First-principles data

1. aqueous cleavage of the Si-Si bond of SiF3-SiF3 (a cluster model of silicon) by F⁻, 3 additional explicit H₂O, etchant at 1 mol L⁻¹, associative reaction path: LC-ωPBE-D3(BJ)/SMD//B3LYP-D4 (remark: this method missed its lab check) Gibbs energy of the fourth intermediate relative to the separated reactants (with the bond broken and a new group on the center, 25 °C) -12.1 kJ/mol, Gibbs energy of the product complex relative to the separated reactants (25 °C) -150.1 kJ/mol
2. aqueous-phase Si–N bond breaking by H3PO4 in silicon nitride modeled by the Si(NHSiH3)(NH2)2-NH2 cluster, 3 additional explicit H₂O, etchant at 1 mol L⁻¹, associative reaction path: PBE0-D3(BJ)/SMD//B3LYP-D4 (remark: this method missed its lab check) Gibbs energy of the fourth intermediate relative to the separated reactants (adduct, 25 °C) -62.3 kJ/mol, Gibbs energy of the fifth intermediate relative to the separated reactants (adduct, 25 °C) -106.1 kJ/mol
3. HF2⁻ + NH4⁺ cleavage of SiF3-H at its Si-H bond in water, 3 additional explicit water molecules, 1 M preassociated etchant, associative pathway: ωB97M-V/C-PCM//B3LYP-D4 (remark: this method missed its lab check) Gibbs energy of the fourth intermediate relative to the separated reactants (adduct, 25 °C) 3.8 kJ/mol, Gibbs energy of the fifth transition state relative to the separated reactants (Si-H breaks and H transfer, 25 °C) 11.9 kJ/mol, Gibbs energy of the product complex relative to the separated reactants (25 °C) -121.9 kJ/mol
4. Ge-O bond cleavage of Ge(OH)F2-OSiH3 (model of SiGe oxide) by H2O2 in water, O-O bond of the H2O2 preserved, 3 additional explicit H₂O, etchant at 1 mol L⁻¹, associative reaction path: LC-ωPBE-D3(BJ)/SMD//B3LYP-D4 (remark: this method missed its lab check) Gibbs energy of the fourth intermediate relative to the separated reactants (adduct, 25 °C) 23.1 kJ/mol, Gibbs energy of the fifth transition state relative to the separated reactants (Ge-O breaks, 25 °C) 39.7 kJ/mol, Gibbs energy of the product complex relative to the separated reactants (25 °C) 26.1 kJ/mol